crystal; space group; system; theory; remark; electron work function [eV]; expt.
Mg2Pd3Sb; -; (11-20) thin film, roughly 9 angstroms thick, using the ordered phase's crystallographic axes, outermost magnesium atoms replaced by lithium; HSE06; -; 4.28; -
Ni2AuSn2Sb2; R-3m; (0001) surface, 8.8 Å film; LDA; -; 4.62; -
BaMn2Ge2; I4/mmm; (100) surface, 4.0 Å film; PBEsol; -; 3.23; -
Ir2NiSc3; P4/mmm; (101) surface plane, film thickness 6.0 Å; vdW-DF-cx; -; 2.86; -
TiRu3Al2; P4/mmm; (110) surface, 8.5 Å film; r2SCAN; -; 4.61; -
NbMoCr2C2; P4mm; (110) surface, 4.3 Å film; TM; -; 4.37; -
Mn2NbS6; -; arsenic on the sulfur site (As_S) (next to 1 Mn and 2 Nb) in a sheet, sublattice concentration 1/18; PBEsol; -; 5.58; -
CSc2; P-3m1; (10-10) surface plane, film thickness 8.5 Å; LDA; -; 2.03; -
CuTaTi; P4/nmm; (100) surface plane, film thickness 6.4 Å; PBEsol; -; 3.71; -
Si2Ti2V; P4/mbm; (100) surface plane, film thickness 9.6 Å; r2SCAN; doubtful; 4.03; -
ZrMoSi; Pnma; (100) surface, 6.9 Å film; r2SCAN; -; 2.88; -
MgNiP; P4/nmm; (100) surface plane, film thickness 5.6 Å; HSE06; -; 4.19; -
In; P63/m; (10-10) surface, 10.1 Å film; r2SCAN; doubtful; 3.96; In (tetragonal, I4/mmm): work function = 4.12 eV
LaMg2Pd; Cmcm; (110) surface plane, film thickness 11.9 Å; rev-vdW-DF2; -; 3.71; -
PtS4Se2Ta2; C2/m; freestanding sheet, thickness 1 layer; rVV10; -; 5.29; -
AgCu3Ni2Sn2; R-3m; (11-20) surface plane, film thickness 8.6 Å; r2SCAN; -; 4.54; -
AuMgPdZn; F-43m; (110) surface plane, film thickness 6.6 Å; rMS-RPBEl; -; 4.23; -
B2Cr2Ni; Immm; (100) surface plane, film thickness 10.6 Å; LDA; -; 4.68; -
Ag2Al4Ni; I4mm; (100) surface plane, film thickness 4.3 Å; r2SCAN; -; 4.33; -
Al6La2Zn3; P-62m; (10-10) surface plane, film thickness 13.4 Å; r2SCAN; -; 3.69; -
Ag2PdY3; P4/mmm; (110) surface plane, film thickness 5.0 Å; HSE06; -; 3.07; -
N5Nb2TiZr2; I4mm; (110) surface plane, film thickness 4.4 Å; HSE06; -; 2.73; -
As2BaNiTi; -; (100) thin film, thickness ≈ 12 Å; PBEsol; -; 3.85; -
GaPSr; Pnma; (010) surface plane, film thickness 9.1 Å; r2SCAN; -; 3.29; -